Computed values

With DFT-r2SCAN, we obtain for tetragonal TlBa2CuO5 (space group P4/mmm, no. 123) a Re(ε) at 633 nm of 2.3 and an optical dielectric constant (imaginary part, 633 nm) of 2.7.
Calculations on triclinic C14H10N2O (space group P-1, no. 2) with r2SCAN+rVV10 yield a hole effective mass mh* at 4° to the [110] axis of 5.3 mₑ, a hole effective mass mh* at 4° to the [1−10] axis of 14 mₑ and an effective hole mass along a direction tilted 4° from the normal to the a–b plane of 36 mₑ.
With DFT-r2SCAN, we obtain for tetragonal La2MgPd5 (space group I4mm, no. 107) a mean Bader effective charge QB of La of 1.50 e, a mean Bader effective charge QB of Mg of 1.48 e and a mean Bader effective charge QB of Pd of -0.90 e.
With r2SCAN+U, we obtain for Mg4NiO5 (space group C2/m) a C44 of 137 GPa, a C55 of 129 GPa, a C66 of 118 GPa, a C15 of 4.2 GPa, a C25 of 10.9 GPa and a C35 of -14.9 GPa.
Calculations on monoclinic RbPbBeBr5 (space group C2/c, no. 15) with r2SCAN+rVV10 yield a centroid of the occupied Br 4p PDOS (E_VBM = 0) of -1.80 eV.
With DFT-r2SCAN, we obtain for monoclinic Ti5NbN6 (space group C2/m, no. 12) an ωp of 6.74 eV, a √⟨v_F²⟩ of 6.27 ×10⁵ m/s, a figure of merit ρ0λ of 7.11 ×10⁻¹⁶ Ω m², a smallest principal plasma frequency of 6.58 eV, a largest principal plasma frequency of 6.89 eV and a ρλ along the most favorable axis of 6.84 ×10⁻¹⁶ Ω m².
Calculations on monoclinic K2Li2PuSe4 (space group C2/m, no. 12) with r2SCAN+rVV10 yield a Li quadrupolar coupling magnitude of 0.042 MHz and a frequency of the uppermost Li NQR line of 0.022 MHz.
Calculations on monoclinic KTl2AcBr6 (space group P2_1/c, no. 14) with r2SCAN+rVV10 yield an average atomic basin volume of potassium from Bader analysis of 21.5 Å3, an average atomic basin volume of thallium from Bader analysis of 33.2 Å3, an average atomic basin volume of actinium from Bader analysis of 25.3 Å3 and an average atomic basin volume of bromine from Bader analysis of 42.6 Å3.
Calculations on trigonal SbSeF (space group P3m1, no. 156) with DFT-HSE06 yield a computed minimum direct energy gap of 1.21 eV, a computed band gap with SOC of 1.08 eV and a computed lowest direct energy gap with spin–orbit effects of 1.11 eV.
With DFT-r2SCAN, we obtain for hexagonal La7Pt5In6Ge3 (space group P-6, no. 174) an ωp of 1.55 eV, a √⟨v_F²⟩ of 2.16 ×10⁵ m/s, a figure of merit ρ0λ of 48.8 ×10⁻¹⁶ Ω m², a smallest principal plasma frequency of 0.84 eV, a largest principal plasma frequency of 2.40 eV and a ρλ along the most favorable axis of 21.0 ×10⁻¹⁶ Ω m².
Calculations on orthorhombic CaRu2C2 (space group Fddd, no. 70) with DFT-r2SCAN yield an ωp of 2.72 eV, a √⟨v_F²⟩ of 4.91 ×10⁵ m/s, a figure of merit ρ0λ of 33.5 ×10⁻¹⁶ Ω m², a smallest principal plasma frequency of 2.21 eV, a largest principal plasma frequency of 3.30 eV and a ρλ along the most favorable axis of 23.3 ×10⁻¹⁶ Ω m².
Calculations on Li3LaI6 (space group C2) with r2SCAN+rVV10 yield a volume of 34.4 Å3/atom.
Calculations on trigonal Ti4Pt2Cu3 (space group P-3m1, no. 164) with DFT-r2SCAN yield a Ti 3d PDOS at EF (states/eV/Ti atom) of 1.09, a Pt 5d PDOS at EF (states/eV/Pt atom) of 0.21 and a Cu 3d PDOS at EF (states/eV/Cu atom) of 0.12.
With r2SCAN with spin–orbit coupling, we obtain for K4Br3Cl (space group Pm-3m) a spin-orbit-induced spin splitting in the valence band of 0.00 meV, a VB spin-splitting coefficient α of 0.00 eV Å, a spin splitting of the conduction band of 0.00 meV and a linear spin-splitting coefficient of the conduction band of 0.00 eV Å.
With DFT-r2SCAN, we obtain for rhombohedral Pu2Zn17 (space group R-3m, no. 166) a K0 of 91 GPa.
Calculations on orthorhombic Hf2Ni2Cu (space group Immm, no. 71) with DFT-r2SCAN yield a Ni–Ni nearest-neighbor distance of 2.34 Å, a Ni–Cu nearest-neighbor distance of 2.41 Å and a Hf–Ni nearest-neighbor distance of 2.61 Å.